[PBEsol on r2SCAN+rVV10 geometries] free-standing ZrO2 slab (parent phase: monoclinic P21/c, orientation: (-111), cation layers: 6), bare, doped with 1 Nb for Zr and 1 N for O per 44 Å² cell, dopants in the outermost cation layer (remark: not checked against measurements): solution energy (taking up monoclinic NbON and giving off monoclinic ZrO2) = 0.111 eV per Nb, change on doping in the vacuum-level step (face near the dopants minus far face) = -0.13 eV